Computed values

At the GGA-PBE level, hexagonal LuFeO$_3$ in P6$_3$cm (-0.8% [0001] uniaxial strain) shows a lattice constant a of 6.065 Å, a lattice constant c of 11.30 Å, a density of 7.714 g/cm³, a mean distance to the nearest neighbour of 1.984 Å, a shortest distance from Lu to its first shell of neighbours of 2.224 Å and a longest distance from Lu to its first shell of neighbours of 2.344 Å. As measured, unstrained LuFeO3 (Pnma) has a density of 8.46 g/cm³ (single crystal, X-ray density, X-ray diffraction). As measured, unstrained LuFeO3 (hexagonal, P63cm) has a = 5.993, c = 11.634 Å.